First-principles data

With r²SCAN, we obtain for Pt$_2$YB$_2$C (space group I4/mmm, no. 139) a Δa/a (%) per 1% ΔV/V of 0.34 and a percentage change in lattice constant c for a volume change of 1% of 0.32.
Calculations on barium gallium oxide (Ba$_3$Ga$_2$O$_6$) (space group I4/mmm, no. 139) with r²SCAN (remark: has imaginary modes) yield a wavenumber of the most imaginary phonon mode of -223 1/cm, a highest lattice vibrational frequency of 636 1/cm and a frequency of the highest longitudinal optical (LO) mode at the Γ point of 636 1/cm.